Task: estimate the r2SCAN meta-GGA result for ScFeGe (space group P-62m).
Answer: states at the Fermi level 0.24 per eV per atom

Q: What does r2SCAN meta-GGA give for Zr3MnAl3Ge2 (space group P-62m)?
A: The states at the Fermi level is 0.40 per eV per atom.

Q: What does r2SCAN meta-GGA give for V3Ir2Pt (space group P4/mmm)?
A: The states at the Fermi level is 0.87 per eV per atom.

Task: estimate the r2SCAN meta-GGA result for La6RhSn2 (space group P-62m).
Answer: states at the Fermi level 0.96 per eV per atom

Q: What does r2SCAN meta-GGA give for MnNi5Si (space group P4/mmm)?
A: The states at the Fermi level is 0.77 per eV per atom.

Q: What does r2SCAN meta-GGA give for NbAu (space group Cmme)?
A: The states at the Fermi level is 0.63 per eV per atom.

Task: estimate the r2SCAN meta-GGA result for D019 NbCo3.
Answer: states at the Fermi level 0.63 per eV per atom

Q: What does r2SCAN meta-GGA give for Ba2AuSi2 (space group C2/m)?
A: The states at the Fermi level is 0.47 per eV per atom.

Q: What does r2SCAN meta-GGA give for rhombohedral CuTi2S4?
A: The states at the Fermi level is 0.41 per eV per atom.

Q: What does r2SCAN meta-GGA give for Pd9AuAl2 (space group P4/mmm)?
A: The states at the Fermi level is 0.77 per eV per atom.

Q: What does r2SCAN+rVV10 give for SnAs3Te6 (space group P21/m)?
A: The states at the Fermi level is 0.28 per eV per atom.

Task: estimate the r2SCAN meta-GGA result for Ca3Ni8Au (space group R3m).
Answer: states at the Fermi level 0.71 per eV per atom

Q: What does r2SCAN+rVV10 give for CsCl-type uranium monobismuthide?
A: The states at the Fermi level is 0.40 per eV per atom.

Task: estimate the r2SCAN meta-GGA result for Zr2Au3Ga (space group Fmmm).
Answer: states at the Fermi level 0.48 per eV per atom

Q: What does r2SCAN meta-GGA give for BaNi2Sn2 (space group C2/m)?
A: The states at the Fermi level is 0.45 per eV per atom.

Task: estimate the r2SCAN meta-GGA result for VFeP (space group P21/m).
Answer: states at the Fermi level 0.31 per eV per atom

Q: What does r2SCAN meta-GGA give for La5Ge3C (space group P63/mcm)?
A: The states at the Fermi level is 0.96 per eV per atom.

Q: What does r2SCAN meta-GGA give for NiCu3 (space group R-3m)?
A: The states at the Fermi level is 0.43 per eV per atom.

Task: estimate the r2SCAN meta-GGA result for ZrTaNb3 (space group Cmcm).
Answer: states at the Fermi level 1.55 per eV per atom

Q: What does r2SCAN+rVV10 give for Ni5SnTe2 (space group I4/mmm)?
A: The states at the Fermi level is 0.47 per eV per atom.

Q: What does r2SCAN+rVV10 give for Sr2CuAu3Sb4 (space group P-4m2)?
A: The states at the Fermi level is 0.29 per eV per atom.

Q: What does r2SCAN meta-GGA give for TbH3 (space group P-3c1)?
A: The states at the Fermi level is 0.004 per eV per atom.

Task: estimate the r2SCAN meta-GGA result for AgCu3Cr8Se16 (space group R3m).
Answer: states at the Fermi level 0.34 per eV per atom

Task: estimate the r2SCAN meta-GGA result for Ba3Zn2Ge2 (space group C2/m).
Answer: states at the Fermi level 0.51 per eV per atom

Task: estimate the r2SCAN meta-GGA result for Hf2AuC (space group P63/mmc).
Answer: states at the Fermi level 0.74 per eV per atom

Task: estimate the r2SCAN meta-GGA result for ScRhPdPt (space group Pmmm).
Answer: states at the Fermi level 1.01 per eV per atom

Q: What does r2SCAN meta-GGA give for Y3Zr3CuTe2 (space group P-62m)?
A: The states at the Fermi level is 0.76 per eV per atom.

Task: estimate the r2SCAN meta-GGA result for Ta4AlC2 (space group Cmcm).
Answer: states at the Fermi level 0.35 per eV per atom

Q: What does r2SCAN meta-GGA give for Ni2PdPt3 (space group P4/mmm)?
A: The states at the Fermi level is 0.84 per eV per atom.

Task: estimate the r2SCAN meta-GGA result for Y2HfZn6 (space group P6/mmm).
Answer: states at the Fermi level 0.51 per eV per atom

Task: estimate the r2SCAN meta-GGA result for AgPdF5 (space group Immm).
Answer: states at the Fermi level 0.25 per eV per atom

Task: estimate the r2SCAN meta-GGA result for WPt3 (space group Pmmn).
Answer: states at the Fermi level 0.60 per eV per atom